First-principles data

| crystal | case | theory | remark | result |
|---|---|---|---|---|
| Mo(110), with half a layer of O in threefold hollows (2×1) | C atom (in CHO2; bonded to H and 2 O) of reacted HCOOH (split into CHO2 (on Mo) and H (on O)), coverage 0.89 per nm² | RPBE ΔSCF on r2SCAN+rVV10 geometries | not checked against measurements; other products may be lower | core-level C 1s binding-energy shift (relative to C bonded to H and 2 O in gaseous HCOOH, after adding the adsorbate-free surface's work function) -3.70 eV |
| bare TiN(100) surface | C atom (in C5H9O2; bonded to 2 O and C) of reacted tBuCOOH (split into C5H9O2 (on Ti) and H (on Ti)), surface coverage 0.86 nm⁻² | RPBE ΔSCF on r2SCAN+rVV10 geometries | not checked against measurements; other products may be lower | core-level C 1s binding-energy shift (relative to C bonded to 2 O and C in gaseous tBuCOOH, after adding the adsorbate-free surface's work function) -4.43 eV |
| hydroxylated α-cristobalite SiO<sub>2</sub>(101) (single silanols, 4.9 OH/nm²) | C atom (in CH4AlO; bonded to 3 H and Al) of the adsorbed product of the step O-AlMe2* + H2O → O-AlMe(OH)* + CH4 (earlier: AlMe3 monomer binds at O-H and loses Me as CH4), surface coverage 0.61 nm⁻² | HSE06 ΔSCF on r2SCAN+rVV10 geometries | not checked against measurements; the product may have lower forms | core-level C 1s binding-energy shift (relative to C bonded to 3 H and Al in gaseous AlMe3) -0.32 eV |
| hydroxylated m-HfO<sub>2</sub>(-111) slab with 2.3 singly coordinated and 2.3 bridge-bonded OH groups per nm² of surface | C atom (in C12H14Hf; bonded to H, 2 C and Hf; one of 8 alike) of the adsorbed product of the step O-H* + O-Hf(MeCp)2(OMe)* → (O)2Hf(MeCp)2* + MeOH (earlier: Hf(MeCp)2Me(OMe) binds at O-H and loses Me as CH4), surface coverage 0.76 nm⁻² | HSE06 ΔSCF on r2SCAN+rVV10 geometries | not checked against measurements; the product may have lower forms | core-level C 1s binding-energy shift (relative to C bonded to H, 2 C and Hf in gaseous Hf(MeCp)2Me(OMe), 1.42, 1.42 and 2.50 Å from its heavy neighbours) -0.07 eV |
| 4H-CSi | H–P defect pair (H<sub>i</sub>–P<sub>Si</sub>), 4H polytype, charge 0, on the Si site with 4 C at 1.89 to 1.90 Å, atom: C with 1 P at 1.84 Å and 3 Si at 1.89 to 1.92 Å, 1.8 Å from the defect | r2SCAN ΔSCF | such values missed their lab check | core-level C 1s binding-energy shift (relative to the same site in the perfect crystal) 0.53 eV; core-level C 1s binding-energy shift (relative to the mean over C's sites in the perfect crystal) 0.50 eV; initial-state part of the C 1s shift (relative to the same site in the perfect crystal) 0.63 eV; final-state (screening) part of the C 1s shift (relative to the same site in the perfect crystal) -0.10 eV |
| Ru(0001) (clean surface) | C atom (bonded to 2 H and 2 C) of intact adsorbed Si(nPr)Cl3, surface coverage 0.99 nm⁻² | r2SCAN ΔSCF on r2SCAN+rVV10 geometries | not checked against measurements; at best metastable, as a reacted form is lower | core-level C 1s binding-energy shift (relative to C bonded to 2 H and 2 C in gaseous Si(nPr)Cl3, after adding the adsorbate-free surface's work function) -0.93 eV; initial-state part of the C 1s shift (relative to C bonded to 2 H and 2 C in gaseous Si(nPr)Cl3, after adding the adsorbate-free surface's work function) 0.98 eV; final-state (screening) part of the C 1s shift (relative to C bonded to 2 H and 2 C in gaseous Si(nPr)Cl3, after adding the adsorbate-free surface's work function) -1.91 eV |
| (100)-oriented Si<sub>0.5</sub>Ge<sub>0.5</sub> in the 2×1 dimer reconstruction with one chemisorbed H at every dimer atom | C atom (in C7H7O; bonded to 3 C) of reacted benzaldehyde (turned into C7H7O (with H from the slab, on Si)), surface coverage 0.82 nm⁻² | PBEsol ΔSCF on r2SCAN+rVV10 geometries | not checked against measurements; one random arrangement of the alloy; other products may be lower | core-level C 1s binding-energy shift (relative to C bonded to 3 C in gaseous benzaldehyde) -1.42 eV |
| Ir(111)-(2×2) with 0.25 ML of O in fcc sites | C atom (in C5H4N; bonded to H and 2 C; one of 3 alike) of reacted pyridine (split into C5H4N (on Ir and O) and H (on Ir)), surface coverage 0.98 nm⁻² | RPBE ΔSCF on r2SCAN+rVV10 geometries | not checked against measurements; other products may be lower | core-level C 1s binding-energy shift (relative to C bonded to H and 2 C in gaseous pyridine, 1.39 and 1.39 Å from its heavy neighbours, after adding the adsorbate-free surface's work function) -1.22 eV |
| bare AlN(10-10) surface | C atom (in CH3AlCl; bonded to 3 H and Al) of reacted AlMe2Cl (split into CH3AlCl (on Al and N) and CH3 (on Al)), surface coverage 1.08 nm⁻² | PBEsol ΔSCF on r2SCAN+rVV10 geometries | not checked against measurements; other products may be lower | core-level C 1s binding-energy shift (relative to C bonded to 3 H and Al in gaseous AlMe2Cl) -1.51 eV |
| am-Al<sub>2</sub>O<sub>3</sub> with a surface OH concentration of 7.2 per nm² | C atom (bonded to 3 H and C) of intact adsorbed HNEtMe, surface coverage 0.90 nm⁻² | PBEsol ΔSCF on r2SCAN+rVV10 geometries | not checked against measurements; one small patch, and a learned potential made the glass; the surface is metastable, as it has a lower form | core-level C 1s binding-energy shift (relative to C bonded to 3 H and C in gaseous HNEtMe) -0.05 eV |
| bare NiSi (010) substrate (Pnma axes, b < a, c) | C atom (bonded to 3 H and Ga; one of 2 alike) of intact adsorbed GaMe3, surface coverage 0.89 nm⁻² | r2SCAN ΔSCF on r2SCAN+rVV10 geometries | not checked against measurements; the thin slab distorts; the surface is metastable, as it has a lower form; at best metastable, as a reacted form is lower | core-level C 1s binding-energy shift (relative to C bonded to 3 H and Ga in gaseous GaMe3, after adding the adsorbate-free surface's work function) -1.72 eV; initial-state part of the C 1s shift (relative to C bonded to 3 H and Ga in gaseous GaMe3, after adding the adsorbate-free surface's work function) 0.40 eV; final-state (screening) part of the C 1s shift (relative to C bonded to 3 H and Ga in gaseous GaMe3, after adding the adsorbate-free surface's work function) -2.12 eV |
| SiO<sub>2</sub>/4H-SiC(1-100) stack | C atom (bonded to 4 Si at 1.88 to 1.89 Å; 6.4 Å into the 4H-SiC from the interface) in a stack | PBEsol ΔSCF on HSE06 geometries | atoms' shifts narrowly missed their lab check; one small model of the interface | core-level C 1s binding-energy shift (relative to the mean line inside the 4H-SiC) -0.01 eV; initial-state part of the C 1s shift (relative to the mean line inside the 4H-SiC) -0.01 eV; final-state (screening) part of the C 1s shift (relative to the mean line inside the 4H-SiC) 0.00 eV |